Al4N2PAs [R3m] by HSE06 => calculated electronic band gap 0.0 eV
Cs$_2$AuBr [R$\bar{3}$m, no. 166], constrained to the Cs$_2$AuCl lattice by r²SCAN => calculated electronic band gap 3.3 eV
Ti5MoN6 [P-3m1] by LDA => calculated electronic band gap 0.0 eV
TaVGa$_2$ [Amm2, no. 38], under biaxial strain of +0.8% in the (001) plane by r²SCAN+SOC => calculated electronic band gap 0.0 eV
SrNiP [P-6m2], on the lattice of SrPtP by HISS => calculated electronic band gap 0.0 eV
Au2InAl3 [P-4m2] by SOGGA => calculated electronic band gap 0.0 eV
InGaScAsS$_3$ [Cm, no. 8] by SCAN+rVV10 => calculated electronic band gap 1.0 eV
LaHfN2I [P21/m], at 2 GPa by r²SCANh => calculated electronic band gap 2.8 eV
InAl3N3P [Pm], -0.75% biaxial strain in the (001) plane by GGA-PBEsol => calculated electronic band gap 0.0 eV
NbRhPtZn [I$\bar{4}$m2, no. 119] by HSE06 => calculated electronic band gap 0.0 eV
AuCd-type MoPt, +2.4% shear, axes [010] and [001] by HISS => calculated electronic band gap 0.0 eV
Sr2AlTaO6 [P4/mmm] by HSE06 => calculated electronic band gap 2.4 eV
Li2CaCd2Te4 [C2/m] by evGW0@PBEsol => calculated electronic band gap 2.3 eV
Li$_5$AgCu$_4$ [Cmmm, no. 65] by HSE06 => calculated electronic band gap 0.0 eV
HfGa2Al [I4/mmm] by HSE06 => calculated electronic band gap 0.0 eV
In3GaSe6 [R3], on the lattice of In3GaS6 by LDA => calculated electronic band gap 0.0 eV
Au2CuAl [Cmmm], on the lattice of Pd2CuAl by r²SCAN => calculated electronic band gap 0.0 eV
cesium silver indium chloride double perovskite by B3PW91 => calculated electronic band gap 2.7 eV
TiMoC [Cm, no. 8] by LDA => calculated electronic band gap 0.0 eV
MnPdNi$_2$ [P4/mmm, no. 123] by HISS => calculated electronic band gap 0.0 eV
Ca$_2$GeO$_4$ [Pbam, no. 55], constrained to the Ca$_2$SnO$_4$ lattice by DD-RSH-CAM => calculated electronic band gap 5.6 eV
chalcopyrite ZnSiP$_2$ [I$\bar{4}$2d, no. 122], +0.8% strain applied along the [100] axis by HSE06 => calculated electronic band gap 2.0 eV [measured: unstrained ZnSiP2 (chalcopyrite, I-42d): band gap 2.1 eV]
Na2Li4PSb [Pmm2] by QSGW => calculated electronic band gap 1.8 eV
Zr$_3$Se$_4$Te$_2$ [P$\bar{3}$m1, no. 164] by r²SCAN+D3(BJ) => calculated electronic band gap 0.0 eV
Rh$_2$CuAl$_5$ [Pm, no. 6] by r²SCAN => calculated electronic band gap 0.0 eV
Li$_3$VTe$_4$ [P$\bar{4}$3m, no. 215] by r²SCAN => calculated electronic band gap 1.1 eV
TaPtGa [F-43m], -2% uniaxial strain along [110] by DD-RSH-CAM => calculated electronic band gap 0.9 eV
ScAu$_4$ [I4/m, no. 87], +2.4% strain applied along the [110] axis by WC => calculated electronic band gap 0.0 eV
Ni$_2$Ga$_2$Al [P$\bar{3}$m1, no. 164], +1% equibiaxial strain in (0001), other strain components zero by HSE06 => calculated electronic band gap 0.0 eV
Mo$_2$RhPt [Pmmm, no. 47] by HISS => calculated electronic band gap 0.0 eV
AlAs, +2% equibiaxial strain in (111), other strain components zero by rMGGAC => calculated electronic band gap 2.2 eV [measured: unstrained AlAs (zincblende, F-43m): band gap 2.15 eV (300 K, indirect)]
AuInAt$_4$ [I$\bar{4}$, no. 82], constrained to the AgInAt$_4$ lattice by DD-RSH-CAM => calculated electronic band gap 2.3 eV